First-principles data

Crystal  System  Method  Remark  Flat-lying to heaped or upright conversion energy [eV]
Re6 cluster adsorbed on clean AlN(10-10)  unreacted with the surface  GGA-PBEsol  the same calculation in r2SCAN+rVV10 missed its lab check; a larger cell may hold a lower, longer shape; the flat form isn't level  0.92
a 5-atom Fe cluster on bare GaN(10-10)  unreacted with the surface  GGA-PBEsol  the same calculation in r2SCAN+rVV10 missed its lab check  0.63
Ni_6 on single-layer MoTe2  unreacted with the surface  GGA-PBEsol  the same calculation in r2SCAN+rVV10 missed its lab check; an atom lies within the surface; rests on an intact structure that is metastable against reacting with the surface; the flat form isn't level  -1.15
a 5-atom Ag cluster on bare rutile TiO2(110)  unreacted with the surface  r²SCAN+rVV10  this method missed its lab check; the heaped form may be barely stable, or a saddle; depends on the slab's thickness  0.57
Ag_3 on hydroxylated monoclinic HfO2(-111) (2.3 terminal, 2.3 bridging OH per nm²)  unreacted with the surface  GGA-PBEsol  the same calculation in r2SCAN+rVV10 missed its lab check  0.17
a 5-atom Sn cluster on monolayer h-BN  unreacted with the surface  GGA-PBEsol  the same calculation in r2SCAN+rVV10 missed its lab check  -1.06
a 5-atom Fe cluster on monolayer 1T-HfS2  unreacted with the surface  r²SCAN+rVV10  this method missed its lab check; the flat form isn't level  0.45
3-atom Sn cluster on TiN(111) terminated by a complete F layer at the positions of the next N layer  unreacted with the surface  RPBE  the same calculation in r2SCAN+rVV10 missed its lab check; an idealized termination  0.00
clean W-terminated WC(0001) surface with an adsorbed Nb_4 cluster  unreacted with the surface  GGA-PBEsol  the same calculation in r2SCAN+rVV10 missed its lab check  0.86
Sn3 cluster adsorbed on clean ZrN(100)  unreacted with the surface  GGA-PBEsol  the same calculation in r2SCAN+rVV10 missed its lab check  0.59
Sb6 cluster adsorbed on clean TiC(100)  unreacted with the surface  GGA-PBEsol  the same calculation in r2SCAN+rVV10 missed its lab check; a larger cell may hold a lower, longer shape  1.12
a 2-atom Nb cluster on bare α-Al2O3(0001)  unreacted with the surface  r²SCAN+rVV10  this method missed its lab check  0.69
Sb5 cluster adsorbed on clean RuAl(110)  unreacted with the surface  GGA-PBEsol  the same calculation in r2SCAN+rVV10 missed its lab check  1.71
Pd_4 cluster adsorbed on a freestanding MoS2 monolayer with a top-side S vacancy concentration of 1/16  unreacted with the surface  r²SCAN+rVV10  this method missed its lab check; the flat form isn't level  0.61
a 6-atom Rh cluster on bare IrO2(110)  unreacted with the surface  GGA-PBEsol  the same calculation in r2SCAN+rVV10 missed its lab check; the thin slab distorts  -0.25
6-atom Nb cluster on clean Si(100), p(2×2) asymmetric-dimer reconstruction  unreacted with the surface  HSE06+D3(BJ)//r²SCAN+rVV10  the same calculation in r2SCAN+rVV10 missed its lab check; an atom lies within the surface; rests on an intact structure that is metastable against reacting with the surface; the flat form isn't level  0.25
Fe_5 on single-layer WS2  unreacted with the surface  r²SCAN+rVV10  this method missed its lab check; the flat form isn't level  -0.92
a 5-atom Mg cluster on Rh(111)  unreacted with the surface  r²SCAN+rVV10  this method missed its lab check; the program warned about an electronic state; the slab's magnetism may be an artefact  1.39
Mg3 cluster adsorbed on clean NiAl(110)  unreacted with the surface  RPBE  the same calculation in r2SCAN+rVV10 missed its lab check  0.76
Zn3/Mo(110)  unreacted with the surface  RPBE  the same calculation in r2SCAN+rVV10 missed its lab check  0.94
6-atom niobium cluster supported on β-Si3N4(10-10) bearing 4.5 NH2 and 4.5 NH per square nanometre  unreacted with the surface  HSE06+D3(BJ)//r²SCAN+rVV10  the same calculation in r2SCAN+rVV10 missed its lab check; may include a change of the surface itself; rests on an intact structure that is metastable against reacting with the surface; the flat form isn't level  -1.97
a 4-atom Zn cluster on bare MgO(100)  unreacted with the surface  GGA-PBEsol  the same calculation in r2SCAN+rVV10 missed its lab check  -0.47
Pd6 cluster adsorbed on clean RuO2(110)  unreacted with the surface  GGA-PBEsol  the same calculation in r2SCAN+rVV10 missed its lab check; the slab's magnetism may be an artefact  -0.01
a 6-atom Sb cluster on α-cristobalite SiO2(101) with 2.4 OSiMe3 and 2.4 OH per nm²  unreacted with the surface  HSE06+D3(BJ)//r²SCAN+rVV10  the same calculation in r2SCAN+rVV10 missed its lab check; may include a change of the surface itself; the flat form isn't level  -2.44